Simulation summary

At the r²SCAN level, the (010) monoclinic Co7 Fe3 surface (space group C2/m, #12) (remark: on (010), next to Co and Fe) shows a DFT-r2SCAN reaction barrier for H2 dissociation from the adsorbed molecular precursor of 0.13 eV, an adsorption energy ΔE_ads of H2 dissociated into neighboring fragments, calculated with r2SCAN of -1.14 eV and a DFT-r2SCAN transition-state energy for bond cleavage in H2 of -0.03 eV.
At the r²SCAN level, the (401) surface of Fe2Co5 (space group C2/m) (remark: on (401), next to Co) shows a DFT-r2SCAN reaction barrier for H2 dissociation from the adsorbed molecular precursor of 0.12 eV, an adsorption energy ΔE_ads of H2 dissociated into neighboring fragments, calculated with r2SCAN of -0.99 eV and a DFT-r2SCAN transition-state energy for bond cleavage in H2 of -0.09 eV.